Computed values

compound & symmetry & case & theory & result \\
\hline
ordered Sc₀.₇₅Al₀.₂₅N & C2/m & +1.5% biaxial strain in the (001) plane, other dimensions held & HSE06 & calculated Eg 1.33 eV \\
ordered Cs₁.₅K₀.₅AuAs₀.₅P₀.₅ & Pm & - & r2SCAN & mass per unit volume 5.618 g/cm^3; mean NN distance 3.017 Å; cell parameter a 6.472 Å; b lattice parameter 6.631 Å; c-axis lattice parameter 6.846 Å; conventional unit cell angle β 109.4 deg \\